1T-SnSe$_{2}$ (sheared by +1.12% between the [11-20] and [0001] axes) was studied in r2SCAN+D3(BJ), where its energy relative to the unstrained cell equals 0.093 meV/atom and its shear stress equals 0.100 GPa.
Ca2Rh3As (R-3m) (-1% biaxial strain in the (0001) plane) was studied in PET-OMAD-S (machine-learned potential), where its volume equals 16.9 Å³ per atom.
Within SCAN+rVV10, orthorhombic PF$_{3}$ (Ama2) (pressurized to 0.5 GPa) (remark: doubtful: the pseudopotential, basis or grid may have caused an error) is found to have a volume of 15.1 Å³ per atom.
tetragonal CuAl$_{2}$Se$_{4}$ (P-42m) was studied in mBEEF, where its density of states within about 0.2 eV of the Fermi level equals 0.624 states/eV per atom.
orthorhombic ordered Sn$_{0.5}$Si$_{0.5}$O$_{2}$ (Pmn2$_{1}$) was studied in DFT (PBEsol), where its lowest optical phonon at the zone centre (negative if imaginary) equals 124.3 cm⁻¹, its mean lattice thermal conductivity at 300 K equals 15.02 W/(m K) and its mean lattice thermal conductivity at 300 K with a single isotope of each element equals 15.36 W/(m K).
Within SevenNet-0 (machine-learned potential), orthorhombic TaMoRuPt (Ama2) is found to have a volume of 15.9 Å³ per atom.
Measurements on unstrained BiVO4 (dreyerite, I41/amd) find a density of 6.25 g/cm³ (X-ray). Measurements on unstrained BiVO4 (dreyerite, zircon type, I41/amd) find a = 7.303 Å (single crystal, X-ray diffraction). tetragonal zircon BiVO4 (I41/amd) (+0.8% biaxial strain in the (001) plane) was studied in DFT (r2SCAN), where its lattice constant a equals 7.362 Å, its lattice constant c equals 6.410 Å, its density equals 6.193 g/cm³, its mean distance to the nearest neighbour equals 1.831 Å, its shortest distance from Bi to its first shell of neighbours equals 2.410 Å and its longest distance from Bi to its first shell of neighbours equals 2.499 Å.
rhombohedral MgBeZn$_{2}$S$_{4}$ (R3m) was studied in hybrid DFT (HSE06), where its lattice constant a equals 3.775 Å, its lattice constant c equals 37.30 Å, its density equals 3.163 g/cm³ and its mean distance to the nearest neighbour equals 2.266 Å.